Compound, System, Method, r(H–H) within the adsorbate [Å]
H2 adsorbed on Al/Ir-terminated IrAl(110) precovered with 11.7 H per nm², 1.02 nm² cell, rev-vdW-DF2, 0.75